We ran LAK on r2SCAN geometries on an O atom (bonded to 1 In, 1 Ga and 2 Zn; 3.26 Å from the defect) at an O vacancy holding one H (charge -1; as H on metal; the missing O was bonded to 1 In, 2 Ga and 1 Zn; nearest metals Ga at 1.9 Å, Ga at 2.2 Å, In at 2.3 Å, Ga at 2.9 Å and Zn at 3.0 Å) in low-density amorphous InGaZnO₄ (4.75 g/cm³) (remark: such values missed their lab check; a learned potential made the glass; metals trap two of the electrons, and in HSE06 such forms are almost never as stable as charge +1; the sign means little, as η is near 1) and found that its ¹⁷O quadrupolar coupling constant C_Q is 1.62 MHz. When an O atom (bonded to 2 In and 2 Zn; to 3 In and 1 Zn without the defect; 2.76 Å from the defect) at an O vacancy (charge 0; the missing O was bonded to 2 In and 2 Zn; nearest metals In at 1.4 Å, Zn at 2.1 Å, In at 2.7 Å, Zn at 3.2 Å and Zn at 3.3 Å) in amorphous In-Zn-O with In:Zn = 1:3 is calculated with HSE06 on r2SCAN geometries (remark: such values missed their lab check; a learned potential made the glass; includes a lasting rearrangement of the glass), the ¹⁷O quadrupolar coupling constant C_Q is 2.30 MHz. We ran HSE06 on r2SCAN geometries on an O atom (bonded to 3 Ga; 2.72 Å from the defect) at an O vacancy (charge +2; the missing O was bonded to 4 Ga; nearest metals Ga at 2.1 Å, Ga at 2.2 Å, Ga at 2.3 Å, Ga at 2.4 Å and Ga at 3.3 Å) in amorphous Ga₂O₃ (remark: such values missed their lab check; a learned potential made the glass; the sign means little, as η is near 1) and found that its ¹⁷O quadrupolar coupling constant C_Q is -4.16 MHz. When an O atom (bonded to 1 In, 2 Ga and 1 Zn; 3.16 Å from the defect) at an O vacancy holding one H (charge +1; as H on metal; the missing O was bonded to 2 In and 1 Ga; nearest metals In at 2.0 Å, In at 2.4 Å, Ga at 2.4 Å, Ga at 3.2 Å and Zn at 3.5 Å) in amorphous oxide with a metal composition of In:Ga:Zn = 3:1:2 is calculated with LAK on r2SCAN geometries (remark: such values missed their lab check; a learned potential made the glass), the ¹⁷O quadrupolar coupling constant C_Q is -2.53 MHz. When an O atom (bonded to 3 In and 1 Zn at 2.08 to 2.35 Å) in amorphous In-Zn-O with In:Zn = 5:1 (quenched, defect-free, sample ID 2) is calculated with HSE06 on r2SCAN geometries (remark: such values missed their lab check; a learned potential made the glass; the sign means little, as η is near 1), the ¹⁷O quadrupolar coupling constant C_Q is 2.40 MHz. We ran r2SCAN on an O atom (bonded to 4 In; 3.28 Å from the defect) at interstitial H (charge -1; as a hydroxyl; nearest metals In at 2.6 Å, In at 2.7 Å, In at 2.7 Å, In at 2.8 Å and In at 2.9 Å) in amorphous In2O3 (remark: such values missed their lab check; a learned potential made the glass; it may ionize in a larger cell; metals trap two of the electrons, and in HSE06 such forms are almost never as stable as charge +1) and found that its ¹⁷O quadrupolar coupling constant C_Q is 1.60 MHz and its electric field gradient asymmetry parameter is 0.60. When an O atom (bonded to 3 In and 1 Ga; 2.48 Å from the defect) at interstitial H (charge -1; as H on metal; nearest metals In at 1.8 Å, In at 2.0 Å, Ga at 2.8 Å, In at 3.1 Å and Zn at 3.2 Å) in amorphous oxide with a metal composition of In:Ga:Zn = 2:2:1 is calculated with r2SCAN (remark: such values missed their lab check; a learned potential made the glass; usually not the lowest form at this charge), the ¹⁷O quadrupolar coupling constant C_Q is -2.82 MHz and the electric field gradient asymmetry parameter is 0.43. We ran LAK on r2SCAN geometries on an O atom (bonded to 3 In and 1 Zn; 3.10 Å from the defect) at an O vacancy holding one H (charge -1; as H on metal; the missing O was bonded to 4 In; nearest metals In at 1.9 Å, In at 2.2 Å, In at 2.3 Å, In at 2.7 Å and Zn at 2.9 Å) in amorphous In-Zn-O with In:Zn = 1:2 (remark: such values missed their lab check; a learned potential made the glass; it may ionize in a larger cell; metals trap two of the electrons, and in HSE06 such forms are almost never as stable as charge +1) and found that its ¹⁷O quadrupolar coupling constant C_Q is -1.93 MHz. When an O atom (bonded to 2 In and 2 Ga at 1.91 to 2.37 Å) in amorphous In-Ga-O with In:Ga = 3:1 (quenched, defect-free, sample ID 3) is calculated with LAK on r2SCAN geometries (remark: such values missed their lab check; a learned potential made the glass), the ¹⁷O quadrupolar coupling constant C_Q is 3.15 MHz. We ran HSE06 on r2SCAN geometries on an O atom (bonded to 3 In and 1 Ga; 3.07 Å from the defect) at interstitial H (charge +1; as a hydroxyl; nearest metals Zn at 2.4 Å, Ga at 2.5 Å, In at 2.7 Å, Zn at 2.8 Å and Ga at 3.1 Å) in amorphous oxide with a metal composition of In:Ga:Zn = 2:1:1 (remark: such values missed their lab check; a learned potential made the glass) and found that its ¹⁷O quadrupolar coupling constant C_Q is 3.48 MHz. When an O atom (bonded to 3 In and 1 Ga; 3.86 Å from the defect) at an O vacancy (charge +2; the missing O was bonded to 4 In; nearest metals In at 2.4 Å, In at 2.6 Å, In at 2.6 Å, In at 2.7 Å and Ga at 3.8 Å) in amorphous oxide with a metal composition of In:Ga:Zn = 3:2:1 is calculated with r2SCAN (remark: such values missed their lab check; a learned potential made the glass), the ¹⁷O quadrupolar coupling constant C_Q is -2.71 MHz and the electric field gradient asymmetry parameter is 0.57. When an O atom (bonded to 3 Ga; 2.45 Å from the defect) at an O vacancy holding two H (charge 0; as two H on metals; the missing O was bonded to 4 Ga; nearest metals Ga at 1.6 Å, Ga at 2.1 Å, Ga at 2.3 Å, Ga at 2.3 Å and Ga at 3.2 Å) in amorphous In-Ga-O with In:Ga = 1:2 is calculated with r2SCAN (remark: such values missed their lab check; a learned potential made the glass), the ¹⁷O quadrupolar coupling constant C_Q is 5.61 MHz and the electric field gradient asymmetry parameter is 0.48.